Simulation summary

With PBEsol, we obtain for Al4PAs2Sb [Pmm2] a harmonic average of the effective mass of holes over crystal directions of 0.345 m₀, a Voigt–Reuss–Hill shear modulus of 37.61 GPa, a VRH Young's modulus of 95.63 GPa, a Hill-averaged Poisson ratio of 0.271 and a Vickers hardness (empirical model) of 5.679 GPa.
With r2SCAN, we obtain for Ca1 O6 Pb1 Sn2 [#25] (remark: doubtful) a harmonic average of the effective mass of holes over crystal directions of 1.930 m₀.
Calculations on rock-salt MgSe [Fm-3m] with LDA yield a harmonic average of the effective mass of holes over crystal directions of 0.573 m₀.
With PBE+D4, we obtain for Cd6 S3 Se2 Te1 [#8] (under uniaxial strain of -1.5% in the [001] direction) a harmonic average of the effective mass of holes over crystal directions of 0.257 m₀.
Calculations on Ba1 Cl2 O2 Zr1 [#99] with PBE (remark: doubtful) yield a harmonic average of the effective mass of holes over crystal directions of 1.517 m₀.
With PBE, we obtain for In1 N5 Sc3 Y1 [#160] a harmonic average of the effective mass of holes over crystal directions of 0.416 m₀, a Voigt–Reuss–Hill shear modulus of 117.9 GPa, a VRH Young's modulus of 290.5 GPa, a second-order elastic constant C11 of 358.8 GPa and a second-order elastic constant C12 of 100.6 GPa.
Calculations on K6AuCuO2 [P-6m2] with PBE+D3(BJ) (remark: doubtful) yield a harmonic average of the effective mass of holes over crystal directions of 3.312 m₀.
With r2SCAN, we obtain for Cd1 Hg1 Mg1 Se3 [#156] ((11-20) in-plane biaxial strain of +1.6%) a harmonic average of the effective mass of holes over crystal directions of 0.192 m₀, an E(ε) − E(0) of 3.321 meV per atom and an average in-plane stress (σxx + σyy)/2 (tensile > 0) of 1.232 GPa.
With r2SCAN+D4, we obtain for Ac1 Cl3 [#176] (cell parameters taken from AcBr3) a harmonic average of the effective mass of holes over crystal directions of 1.829 m₀.
Calculations on Li1 Nb1 O3 [#12] with PBEsol yield a harmonic average of the effective mass of holes over crystal directions of 1.458 m₀.
Calculations on K2NaAsCl6 [Fm-3m] (at 4 GPa) with PBEsol yield a harmonic average of the effective mass of holes over crystal directions of 1.946 m₀.
With PBEsol, we obtain for TiPb3O6 [P4/mmm] (remark: doubtful: the gap is so narrow that the bands may be inverted) a harmonic average of the effective mass of holes over crystal directions of 0.576 m₀.
Calculations on Ge1 Hf2 O6 [#21] ((100) in-plane biaxial strain of +1%) with PBE (remark: doubtful) yield a harmonic average of the effective mass of holes over crystal directions of 2.789 m₀.
Calculations on Ba1 O6 Pb1 Zr2 [#121] with PBEsol yield a harmonic average of the effective mass of holes over crystal directions of 1.150 m₀.
With PBE, we obtain for Al3 Ga3 In2 N8 [#6] (remark: doubtful: the differences between the cells may be largely numerical noise or rounding) a harmonic average of the effective mass of holes over crystal directions of 0.580 m₀.
Calculations on an isolated sheet of Br1 Ga1 S1 with vdW-DF-cx yield a harmonic average of the effective mass of holes over crystal directions of 0.450 m₀.
Calculations on ordered SnS1.75Se0.25 [#8] (+2% axial strain along [001] at fixed cross-section) with PBE+D3(BJ) (remark: doubtful) yield a harmonic average of the effective mass of holes over crystal directions of 0.807 m₀.
Calculations on F2 H1 P1 [#19] ((001) in-plane biaxial strain of -2.25%) with r2SCAN+D3(BJ) yield a harmonic average of the effective mass of holes over crystal directions of 0.999 m₀, an E(ε) − E(0) of 2.510 meV per atom and an average in-plane stress (σxx + σyy)/2 (tensile > 0) of -0.864 GPa.
With PBE, we obtain for ordered Ga0.5Al0.5N [#156] ((0001) in-plane biaxial strain of -3%) a harmonic average of the effective mass of holes over crystal directions of 0.663 m₀, an E(ε) − E(0) of 28.70 meV per atom and an average in-plane stress (σxx + σyy)/2 (tensile > 0) of -14.27 GPa.
With PW91, we obtain for ordered Hf0.25Zr0.75S2 [#115] a harmonic average of the effective mass of holes over crystal directions of 0.392 m₀.
Calculations on Pb2HfZrO6 [P4/mmm] with LDA (remark: doubtful) yield a harmonic average of the effective mass of holes over crystal directions of 1.587 m₀.
Calculations on Ba1 O6 Sr1 Zr2 [#38] with BLYP yield a harmonic average of the effective mass of holes over crystal directions of 1.352 m₀.
Calculations on double perovskite Cs2AgInF6 [Fm-3m] (+3% uniaxial strain along [001]) with GLLB-SC (remark: doubtful) yield a harmonic average of the effective mass of holes over crystal directions of 1.823 m₀.
With r2SCAN, we obtain for O4 Si1 Zr1 [#216] (pressure: 5 GPa) (remark: doubtful) a harmonic average of the effective mass of holes over crystal directions of 2.123 m₀.
With LDA, we obtain for Ca1 I2 O2 Zr1 [#99] (remark: doubtful) a harmonic average of the effective mass of holes over crystal directions of 0.662 m₀.
With mBJ, we obtain for O2 Sn1 Zn1 [#99] (pressure: 1 GPa) (remark: doubtful) a harmonic average of the effective mass of holes over crystal directions of 0.903 m₀.
With PBE, we obtain for wolframite-type ScTaO4 [P2/c] (+1.5% uniaxial strain along [001]) a harmonic average of the effective mass of holes over crystal directions of 3.379 m₀, an E(ε) − E(0) of 1.673 meV per atom and a stress along the uniaxial loading direction (positive for tension) of 3.206 GPa.
Calculations on Pb4 S1 Se1 Te2 [#25] ((001) in-plane biaxial strain of +1.6%) with optB86b-vdW yield a harmonic average of the effective mass of holes over crystal directions of 0.135 m₀.
Calculations on Al1 Cd1 Cl1 S2 [#10] (cell parameters taken from CdScS2Cl) with LDA (remark: doubtful) yield a harmonic average of the effective mass of holes over crystal directions of 1.162 m₀.
Calculations on Ge1 N8 Pb1 Si4 [#82] with GFN1-xTB (tight binding) yield a harmonic average of the effective mass of holes over crystal directions of 1.926 m₀, a Voigt–Reuss–Hill shear modulus of 77.92 GPa, a VRH Young's modulus of 201.2 GPa, a second-order elastic constant C11 of 238.2 GPa and a second-order elastic constant C12 of 128.5 GPa.
With AM05, we obtain for Li3N [P6/mmm] (-0.5% biaxial strain in the (0001) plane) a harmonic average of the effective mass of holes over crystal directions of 1.367 m₀, an E(ε) − E(0) of 0.288 meV per atom and an average in-plane stress (σxx + σyy)/2 (tensile > 0) of -0.827 GPa.
Calculations on delafossite CuTaN2 [#166] (under uniaxial strain of -3% in the [1-100] direction) with PBE yield a harmonic average of the effective mass of holes over crystal directions of 0.323 m₀, an E(ε) − E(0) of 11.73 meV per atom and a stress along the uniaxial loading direction (positive for tension) of -9.815 GPa.